First-principles data

At the rev-vdW-DF2//r2SCAN+rVV10 level, the removal of one surface atom as GeCl2(g) on H-saturated Ge(110) (one H bonded to each top Ge atom) after 2.9 HCl per nm² have been adsorbed (surface area of 1.36 nm² per cell) (remark: not checked against measurements; a rebuilt layer, which a real surface needn't reach; an upper bound) shows an energy of removal at the most favourable site found, using surface ligands where any are needed of 0.83 eV.
According to r2SCAN-D4//ωB97X-D3(BJ), the gas-phase dissociation NiF(iPr-amd) → NiF + iPr-amd (iPr-amd: N,N'-diisopropylacetamidinato) (remark: not checked against measurements; an electronic state is unsure) has a BDE at 0 K of 4.12 eV.
At the HSE06 level, (V_O + F) near the interface of GaN(0001) with overlying HfO<sub>2</sub> (0.8 Å inside the a-HfO<sub>2</sub> layer, measured from interface 1 with the Ga-face (0001) of GaN) (remark: one site in one model; includes a wider rearrangement of the stack; not checked against measurements) shows a F binding energy (positive if bound) relative to interstitial F 4.2 Å into amorphous HfO<sub>2</sub>, Fermi level at the CBM of GaN of 0.34 eV.
According to r2SCAN, vacancy-compensated Ba-doped HfO<sub>2</sub> (monoclinic, P21/c) with 6.25% Ba on cation sites and 3.12% vacancies on O sites (epitaxially strained to the (111) plane of the polar phase at 0% biaxial strain, in its own lowest-energy orientation, single Hf<sub>30</sub>Ba<sub>2</sub>O<sub>62</sub> SQS) (remark: not checked against measurements; the monoclinic phase is strongly distorted) has a pseudocubic lattice parameter, shortest axis of 5.089 Å, a pseudocubic lattice parameter b<sub>pc</sub>, with a<sub>pc</sub> ≤ b<sub>pc</sub> ≤ c<sub>pc</sub> of 5.198 Å and a maximum pseudocubic lattice parameter of 5.419 Å.
At the harmonic transition-state theory on r2SCAN+rVV10//rev-vdW-DF2 level, the reaction NiCp(NO)* → Ni(Cp)* + NO* on Al/Ni-terminated NiAl(110) precovered with 22.4 Ni per nm² (0.94 nm² cell) (remark: the same calculation in rev-vdW-DF2 missed its lab check on clean surfaces' barriers; the surface itself rearranges; may include the slab's own magnetism; the layer rearranges into a higher form than its reference, and a lower one may exist; an adsorbed state may be short-lived; may be too fast, as any rise to the separated fragments isn't counted) shows a log10 k<sub>fwd</sub> (s⁻¹) at 200 °C of 10.8, a log10 k<sub>fwd</sub> (s⁻¹) at 300 °C of 11.0 and a log10 k<sub>fwd</sub> (s⁻¹) at 400 °C of 11.2.
According to RPBE//r2SCAN+rVV10, the reaction HF(g) → HF(surface, split or whole) on HF-dosed m-WO<sub>3</sub>(001), initially clean, at an uptake of 5.5 HF nm⁻² (surface area of 1.08 nm² per cell) (remark: not checked against measurements) has an average reaction energy from zero to this coverage of -0.28 eV and an interval-averaged reaction energy (coverage from 3.7/nm² to the current coverage) of -0.49 eV.
According to RPBE on PBEsol geometries, Ti_Pt at the 1/2⟨110⟩ edge dislocation in platinum [Fm-3m] (1/2⟨110⟩(111) slip system, dislocation line along ⟨112⟩, one defect every 9.6 Å along the dislocation) (remark: the same calculation in r2SCAN missed its lab check in other metals; only the best place tried, as it's hardly bound or is repelled) has an E<sub>b</sub> to the dislocation, positive if attractive of -0.05 eV.
According to r2SCAN, Co<sub>La</sub> in hexagonal lanthana [P-3m1] (N↑ − N↓ equivalent to 2 μB at q = -2 and 1 μB at q = -3) (remark: it has rearranged away from the named sites; such values missed their lab check) has a structural relaxation energy of the q = -2 state from the atomic positions of the q = -3 state of 0.99 eV, a mean number of phonons emitted (Huang–Rhys factor) on relaxing in charge state -2 from the charge -3 geometry of 34, an effective mode energy in charge state -2, one-dimensional -2/-3 configuration coordinate of 23 meV and an effective mode energy in charge state -3, one-dimensional -2/-3 configuration coordinate of 25 meV.
According to optB88-vdW//rev-vdW-DF2, the reaction MoH2Cp2* → MoHCp2* + H* on Si-terminated tetragonal MoSi2(112) precovered with 7.3 H per nm² (in-plane cell area 1.65 nm²) (remark: the same calculation in rev-vdW-DF2 missed its lab check on clean surfaces' barriers; the surface itself rearranges) has an energy barrier for the surface reaction from the adsorbed initial state of 0.64 eV.
At the PBEsol ΔSCF on HSE06 geometries level, an In atom (bonded to 5 O at 2.09 to 2.17 Å and 1 F at 2.21 Å; bonded to the added F; 4.4 Å into the amorphous InGaZnO4 from the interface) at an O vacancy with added H and F (charge +2; 2.9 Å into the amorphous InGaZnO4 from the interface) in a stack of amorphous SiO<sub>2</sub> film on amorphous InGaZnO<sub>4</sub> (remark: atoms' shifts narrowly missed their lab check; one small model of the interface; includes a wider rearrangement of the stack) shows an In 3d XPS peak shift toward higher binding energy from the average position inside the amorphous InGaZnO<sub>4</sub> before the defect is introduced of 0.40 eV, an In 3d ΔBE (initial-state part, ref. mean BE inside a-InGaZnO<sub>4</sub> without the defect) of 0.39 eV and a final-state contribution to the In 3d core-level shift relative to the mean line inside defect-free amorphous InGaZnO<sub>4</sub> of 0.01 eV.
At the r2SCAN+rVV10//rev-vdW-DF2 level, the reaction MoHCp(CO)3* → MoH(cyclo[CCHCHCHCH])(CO)3* + H* on Mo(110) precovered with 9.1 CO per nm² (in-plane cell area 1.75 nm²) (remark: the same calculation in rev-vdW-DF2 missed its lab check on clean surfaces' barriers; the barrier may be too high, as the path starts above the reactants' lowest state; a lower path, on which other bonds change too, may exist; any barrier to entering the layer is left out) shows an E<sub>a</sub>,app (from the gas-phase reactant) of -1.58 eV.
According to r2SCAN+rVV10, a gain peak (mostly the C-O stretch of CO bonded to W; the lower in wavenumber of 2 such) in the infrared difference spectrum (after less before, reacting groups only, field normal to the surface, 20 cm-1 line width) of the step W(CO)6 → W(CO)5* + CO* on clean (0001) surface of ruthenium (in-plane cell area of 1.0 nm²) (remark: not checked against measurements; the product may have lower forms) has a per-cell gain in infrared absorption intensity, given as that of one equally tall line of 15 km/mol.
At the transition-state theory on PBEsol level, a Pd adatom on Rh(110) (remark: the same calculation in r2SCAN+rVV10 missed its lab check on barriers) shows a Γ<sub>hop</sub> per path in the easiest direction at 25 °C of 44 s⁻¹, a Γ<sub>hop</sub> per path in the easiest direction at 100 °C of 6000 s⁻¹, a Γ<sub>hop</sub> per path in the easiest direction at 250 °C of 1.6e+06 s⁻¹ and a Γ<sub>hop</sub> per path in the easiest direction at 400 °C of 3.7e+07 s⁻¹.
According to PBEsol, the band of the bend of OH bonded to two Al (the highest in wavenumber of 4 such; one mode per cell) at the reacting site after the step O-H* + Si(nPr)Cl3 → O-Si(nPr)Cl2* + HCl on hydroxylated α-Al<sub>2</sub>O<sub>3</sub>(0001) (15.3 bridging OH/nm²) (in-plane cell area of 1.4 nm²) (remark: not checked against measurements; the product may have lower forms) has an infrared intensity I<sub>⊥</sub> (per cell, field perpendicular to the surface plane) of 2.4 km/mol.
At the RPBE on rescaled r2SCAN geometries level, an additional F atom in a-Ir<sub>45</sub>Ta<sub>55</sub> (not ZPE-corrected, lowest-energy site of one cell, surrounding Ta atoms at 2.13, 2.22 and 2.22 Å) (remark: not checked against measurements; a site's energy may be too low, if the glass itself settled; a most stable site has a host atom moved to another place, and a lower one may have been missed; a learned potential made the glass) shows a solution energy per atom at the energetically most favourable site, relative to F<sub>2</sub>(g) of -2.08 eV.
At the LAK + Landauer transport level, titanium at a Σ5 coincidence-site-lattice symmetric tilt boundary in fcc Al, (210) plane and [001] tilt axis (replacing Al, 2.8 solute atoms per nm²) (remark: the same calculation in r2SCAN missed its lab check on pure metals' clean boundaries; may not be converged) shows an impurity-induced excess boundary resistance (resistance × area) of 0.273 fΩ m², an ASR (area-specific resistance) of 0.722 fΩ m², a ⟨R⟩, average electron reflection probability of 50.0 % and an area-normalised Landauer conductance, G/A of 0.6920 ×10¹⁵ S/m².
At the RPBE on r2SCAN geometries level, vacancy-assisted calcium migration in RuTi [Pm-3m] (substituting for Ti, as a complex with a vacant Ti site) (remark: not checked against measurements; may not be converged with the cell's size) shows a binding energy of the solute–vacancy pair (positive values mean binding) of -0.02 eV.
According to HSE06, O at an interstitial site near the interface between (001)-oriented silicon and its SiO<sub>2</sub> overlayer in model 2 (5.7 Å from interface 2 on the a-SiO<sub>2</sub> side, q = 0: 1 O + 1 Si neighbours, q = -2: 2 Si neighbours) (remark: one site in one model) has a total spin moment in charge state -2 of 0.00 Bohr magnetons, a d(O–Si), shortest bond of the O atom, q = -2 of 1.597 Å and an intrinsic atomic orbital charge, O atom, q = -2 of -0.94 e.
At the PBEsol on HSE06 geometries level, the v<sub>Zn</sub>-S<sub>O</sub> complex in wurtzite zinc oxide (charge -1, spin 1/2, about Cs symmetry, nucleus: S with 3 Zn at 2.30 to 2.31 Å, part of the defect and with the most spin) (remark: this charge is never the stable one; the isotropic part lacks core polarization) shows an isotropic ³³S hyperfine constant of 63.9 MHz and a dipolar part T of the ³³S hyperfine tensor (A∥ = A<sub>iso</sub> + 2T) of 36.6 MHz.
According to ωB97X-D3(BJ), the gas-phase abstraction Al(CH3CH(CH3)O)(CH3)2 + Br → Al(CH3CH(CH3)O)(CH2)(CH3) + HBr has a reacting C-H bond length in reactant 1 of 1.10 Å, a first-reactant Mayer bond order for the C–H bond that undergoes reaction of 0.93, a Hirshfeld atomic charge on aluminum in reactant 1 of 0.61 e and a partial charge on the reacting carbon atom of the first reactant (Hirshfeld) of -0.31 e.
At the DD-r2SCAN + one-dimensional multiphonon theory with HSE06 coupling level, v<sub>Ge</sub> in hexagonal germania (total magnetic moment 0 μB for q = 0 and 1 μB for q = -1, metastable configuration at q = -1) (remark: one charge is never the lowest (negative U); from an extrapolated curve; such values missed their lab check badly, and real capture can be far faster) shows a direct non-radiative multiphonon capture cross-section for electrons at room temperature, defect initially in charge state 0 of 3.8e-14 cm².
According to r2SCAN + spin-orbit coupling, LiRh3 [Imm2] (remark: not checked against measurements) has an a-axis Drude plasma energy squared of 65.0 eV², a squared Drude plasma frequency (ħω_p)² along b of 23.6 eV² and a ħ²ω_p² (Drude, E ∥ c) of 37.7 eV².
At the ωB97X-D3(BJ) level, the ligand redistribution Al(CH<sub>3</sub>)<sub>2</sub>Cl(g) + GeH<sub>4</sub>(g) → AlH(CH<sub>3</sub>)Cl(g) + GeH<sub>3</sub>CH<sub>3</sub>(g) shows a newly formed Al–H bond distance in product 1 of 1.58 Å, a MBO of the newly formed Al–H bond in product 1 of 0.95, a q<sub>Hirshfeld</sub>(Al) in product 1 of 0.55 e, a new Ge–C bond length in the second product of 1.95 Å, a second-product Mayer bond order for the newly created Ge–C bond of 1.06 and a partial atomic charge of germanium in the second product (Hirshfeld method) of 0.28 e.
According to binary-encounter-Bethe (BEB) theory on G0W0 levels//ωB97X-D3(BJ), gaseous SbH2(NHMe) (name: dihydrido(methylamido)antimony) (remark: not checked against measurements) has an electron ionization (EI) cross-section peak energy of 64 eV.
According to B3LYP-D4/C-PCM, the transition state in the aqueous oxidation of the Si-H bond of Si(SiH3)(SnH3)(OH)-H (a cluster model of SiGeSn) by H2O2 (3 further explicit waters, etchant at 1 mol/L, one-step oxidation; at this point: Si-O forms, H-O forms, Si-H breaks and O-O breaks) has a distance between the central Si and the leaving H of 1.535 Å, a magnitude of the imaginary wavenumber of 472 cm^-1, a d(Si–O) of the forming bond of 1.884 Å and an attack angle relative to the bond to the leaving group of 65 degrees.
According to LAK on r2SCAN geometries, an O atom (bonded to 2 In and 1 Ga; 3.57 Å from the defect) at an O vacancy with one H 2.5 Å away (charge -1; as H on metal; the missing O was bonded to 3 In and 1 Ga; the metals nearest to the vacant site are Ga at 1.6 Å, In at 2.1 Å, In at 2.2 Å, In at 2.4 Å and In at 3.6 Å) in In-Ga-Zn oxide (amorphous, 10:1:1 metal atomic ratio) (remark: such values missed their lab check; a learned potential made the glass; the structure isn't a minimum in HSE06; metals trap two of the electrons, and in HSE06 such forms are almost never as stable as charge +1) has a ¹⁷O quadrupolar coupling constant C_Q of -4.71 MHz.
At the RPBE//rev-vdW-DF2 level, SiCl2OH adsorbed on Si-terminated Mo5Si3(110) (remark: the same calculation in rev-vdW-DF2 missed its lab check) shows an energy of formation from H<sub>2</sub>O(g), SiH<sub>4</sub>(g), HCl(g) and H<sub>2</sub>(g) of -2.50 eV.
At the r2SCAN+rVV10 level, a surface O atom (bonded to H and Si, and to Hf of the adsorbate; donating an H bond to O; 0.4 Å below the adsorbate-free surface's top heavy atom) beside intact adsorbed Hf(OiPr)4 on a-SiO<sub>2</sub> functionalized with OH at 4.1 groups/nm² (θ = 0.34 nm⁻²) (remark: one small patch, and a learned potential made the glass; the surface is metastable, as it has a lower form; at best metastable, as a reacted form is lower) shows an oxygen–hydrogen bond length of 0.99 Å, an oxygen–silicon bond length of 1.63 Å, a length of the O-Hf bond to the adsorbed species of 2.42 Å and a r(H···O) as hydrogen-bond donor of 1.67 Å.
At the HISS level, Hf on Ga's site next to a vacancy of Ga in β-Ga2O3 [C2/m] (on the Ga site with 4 O neighbours at a mean 1.84 Å and the Ga site with 4 O neighbours at a mean 1.84 Å, net spin 2 μB at charge 0 and 1 μB at charge -1) (remark: it has rearranged away from the named sites; one charge is never the lowest (negative U); such values missed their lab check) shows a vertical transition energy for radiative electron capture, initial charge state 0 of 1.36 eV and an E<sub>opt</sub> (vertical), electron photoionization to the conduction band from charge -1 of 4.24 eV.
According to DD-r2SCAN + one-dimensional multiphonon theory with HSE06 coupling, the v<sub>N</sub>-C<sub>Si</sub> complex in beta-silicon nitride (nitrogen site having 3 silicon neighbours, mean distance 1.74 Å, excess of spin-up over spin-down worth 0 μB at charge -1 and 1 μB at charge -2, charge -1 relaxed to a metastable form) (remark: depends on where the coupling is taken; such values missed their lab check badly, and real capture can be far faster) has a direct non-radiative multiphonon capture cross-section for electrons at room temperature, defect initially in charge state -1 of 4.2e-23 cm².
According to rev-vdW-DF2//r2SCAN+rVV10, the ligand transfer F* + Hhfac → hfac* + HF, which hands hfac to a top Ga atom (originally bonded to 3 N and 3 F) on 3/4-ML F-covered GaN(0001) (ML = one F per top Ga) (surface area of 1.40 nm² per cell) (remark: r2SCAN+rVV10 missed its lab check on barriers; a higher saddle may lie on the way; other bonds change too; the polar slab has an unscreened field) has an activation energy from the adsorbed state of 0.36 eV, a transition-state energy relative to the adsorbed products of 1.03 eV and a maximum energy climb along the path through desorption, from any state to a later one of 1.20 eV.
According to r2SCAN, dissolved Nb in NiSi [Pnma] (rich limits set by the pure elements or spontaneous vacancies, ignoring other compounds) (remark: not checked against measurements; this route is in doubt) has an equilibrium activation energy for diffusion by the interstitial mechanism, relative to its most stable site (Ni-rich limit) of 4.09 eV and an equilibrium activation energy for diffusion by the interstitial mechanism, relative to its most stable site (Si-rich limit) of 4.00 eV.